Within DFT (r2SCAN), the Al_Pd–Pd_Al double antisite in Pd₂Al [Pnma, #62] (charge: 0) is found to have an energy to exchange two nearby atoms of 1.74 eV.
Within r²SCAN+rVV10, the C_N–N_C double antisite in ZnC₄N₆ [Pnma, #62] (charge: 0) is found to have an energy to exchange two nearby atoms of 2.06 eV.
The Fe_Ta–Ta_Fe double antisite in TaFeGe [Pnma, #62] (charge: 0) was studied in DFT (r2SCAN), where its energy to exchange two nearby atoms equals 1.54 eV.
La and Mn on each other's sites in La2Mn2O3Se2 [I4/mmm] (charge: 0) was studied in DFT (r2SCAN), where its energy to exchange two nearby atoms equals 3.16 eV.
Within DFT (r2SCAN), the Mg_Zn–Zn_Mg double antisite in Mg₂CdZnS₄ [I-42m, #121] (charge: 0) is found to have an energy to exchange two nearby atoms of 0.02 eV.
Within DFT (r2SCAN), the Hf_Zr–Zr_Hf double antisite in Hf₇ZrO₁₆ [I-4m2, #119] (charge: 0) is found to have an energy to exchange two nearby atoms of 0.00 eV.
Within DFT (r2SCAN), Zn and Zr on each other's sites in Zr2Zn [I4/mmm] (charge: 0) is found to have an energy to exchange two nearby atoms of 1.15 eV.
Al and Gd on each other's sites in Gd3Al5O12 [Ia-3d] (charge: 0) was studied in DFT (r2SCAN), where its energy to exchange two nearby atoms equals 3.71 eV.
The Ge_Ti–Ti_Ge double antisite in Ti₆Ge₅ [Ibam, #72] (charge: 0) was studied in DFT (r2SCAN), where its energy to exchange two nearby atoms equals 3.64 eV.
Within DFT (r2SCAN), the Ga_In–In_Ga double antisite in In₇GaO₁₂ [C2/c, #15] (charge: 0) is found to have an energy to exchange two nearby atoms of 0.09 eV.
Within DFT (r2SCAN), the Lu_Ta–Ta_Lu double antisite in M'-type LuTaO₄ (charge: 0) is found to have an energy to exchange two nearby atoms of 2.18 eV.
Within DFT (r2SCAN), In and Sn on each other's sites in half-Heusler LiInSn [F-43m] (charge: 0) is found to have an energy to exchange two nearby atoms of 0.22 eV.